First-principles data

silver chromium thiophosphate (space group P2/c)
functional: r2SCAN+rVV10
electron effective mass at 12° from the c axis: 2.6 m₀
effective mass of conduction electrons along a direction inclined 12° to the reciprocal lattice vector a*: 6.5 m₀
electron mass parallel to the b-axis: 48 m₀

Ca4Ti4O11 (calcium titanium oxide) (space group Pm)
functional: r2SCAN+U shifted to the HSE06 gap
refractive index extrapolated to infinite wavelength: 2.75
optical dielectric constant: 7.55
589 nm refractive index: 2.00
birefringence in the long-wavelength limit: 0.643
birefringence value (Δn) at λ = 589 nm: 0.219
direct absorption onset at α = 1 μm⁻¹: 0.99 eV